DFT results

Task: estimate the SevenNet-l3i5 (machine-learned potential) result for La₂CuSn₆ in Amm2 (remark: without LO-TO splitting).
Answer: ω_max(Γ) 208 cm^-1

Q: What does GGA-PBEsol give for zinc replacing aluminum (Zn_Al) in Zr₂InAl in P4/mmm (1 in 8)?
A: The mean density of states in a window of roughly ±0.4 eV centred on EF is 0.679 states/eV per atom.

Task: estimate the r²SCAN result for indium replacing ruthenium (In_Ru) in CaNi₂RuO₆ in R3 (1 in 4) (remark: doubtful: the cells may differ in a second way, such as a distortion that only some of them made, so their differences needn't come from the stated change).
Answer: mean density of states in a window of roughly ±0.4 eV centred on EF 0.171 states/eV per atom and spin polarisation of the electronic states near the Fermi level 12.61 %

Task: estimate the r²SCAN+SOC result for tungsten replacing niobium (W_Nb) in Ta₅NbRh₂ in P4̄m2 (1 in 4).
Answer: substitution energy 0.54 eV

Q: What does r²SCAN give for the (001) Li₂TeS₃ surface in P2₁/c (3.8 Å film) (remark: doubtful: it includes the strain energy of another functional's geometry)?
A: The surface energy is 0.20 J/m2.

Q: What does WC give for the (0001) t-tellurium surface (4.0 Å film) (remark: doubtful: it includes the strain energy of another functional's geometry)?
A: The surface energy is 0.66 J/m2.

Q: What does MEAM (force field) give for the (0001) surface of Mn in P63/mmc (5.9 Å film)?
A: The surface energy is 1.34 J/m2.

Q: What does PET-OMat-S (machine-learned potential) give for Sn substituting for Ge in Rb2CdGe in Cmcm (1 in 8)?
A: The substitution energy is -0.30 eV.

Q: What does GGA-PBEsol give for gallium replacing silicon (Ga_Si) (next to 6 Co, 1 Fe and 6 Si) in FeCo₃Si₄ in R3 (1 in 16)?
A: The mean density of states in a window of roughly ±0.4 eV centred on EF is 0.618 states/eV per atom, the spin polarisation of the electronic states near the Fermi level is -24.21 %, the net spin magnetic moment per cell is 4.691 Bohr magnetons and the maximum local spin moment is 0.480 Bohr magnetons.

Q: What does GGA-PBEsol give for a neutral aluminum-on-indium antisite (Al_In) (site 2 of 2) in InAl₂As₃ in P1 (24-atom cell, from the pure elements)?
A: The formation energy is -0.55 eV.

Task: estimate the v2-sregTM result for a (100) film of FeCo2Pt (about 7 Å thick, with Ru for the outermost Fe).
Answer: mean density of states in a window of roughly ±0.2 eV centred on EF 0.799 states/eV per atom, spin polarisation of the electronic states near the Fermi level -40.12 % and maximum local spin moment 2.861 Bohr magnetons

Q: What does HSE give for a (110)-oriented surface of CsK₂Sb (cesium potassium antimonide) in Fm3̄m (6.0 Å film)?
A: The surface energy is 0.19 J/m2.

Task: estimate the r²SCAN result for HfTiMo2N2 in Pm.
Answer: unit cell dimension a 4.790 Å, unit-cell edge length b 3.000 Å and unit-cell parameter c 5.313 Å

Q: What does r²SCAN give for the (101̄1) SrRu₂O₆ surface in P3̄1m (13.5 Å film)?
A: The work function φ is 5.02 eV.

Task: estimate the rVV10 result for a 2D sheet of CrPd₂O₆ in C2/m (3 layers).
Answer: maximum local spin moment 1.787 Bohr magnetons

Task: estimate the r²SCAN result for the (100) Rb₂CaCl₂I₂ surface in I4/mmm (8.0 Å film).
Answer: ionization energy 5.50 eV

Task: estimate the HSE result for Hf2ZrIrN in Cmcm.
Answer: mean density of states in a window of roughly ±0.4 eV centred on EF 0.309 states/eV per atom

Q: What does PET-MAD-S 1.6 (machine-learned potential) give for the (001) surface of In2Al in C2/c (8.9 Å film) (remark: doubtful)?
A: The surface energy is 0.49 J/m2.

Q: What does LDA give for a neutral Te-on-Ga antisite (site 4 of 4) in Ga4TeS3 in P3m1 (32-atom cell)?
A: The net spin magnetic moment per cell is 0.935 Bohr magnetons and the maximum local spin moment is 0.121 Bohr magnetons.

Task: estimate the LDA result for the (101) Ti₃Ir₂Pd surface in P4/mmm (11.1 Å film).
Answer: mean density of states in a window of roughly ±0.2 eV centred on EF 0.975 states/eV per atom

Q: What does r²SCAN give for the (010) Ca₅ZnO₆ surface in C2/m (10.0 Å film)?
A: The surface energy is 1.52 J/m2.

Q: What does MS-B86bl give for the (100) ScNiAlN surface in P4/nmm (9.9 Å film) (remark: doubtful: it includes the strain energy of another functional's geometry)?
A: The surface energy is 1.62 J/m2.

Q: What does SG4 give for the (001) surface of YNi2Zn in Pmma (13.0 Å film)?
A: The mean density of states in a window of roughly ±0.2 eV centred on EF is 0.635 states/eV per atom.

Task: estimate the r²SCAN result for the (112̄0) La₂PTe surface in R3m (17.0 Å film).
Answer: calculated band gap 0.00 eV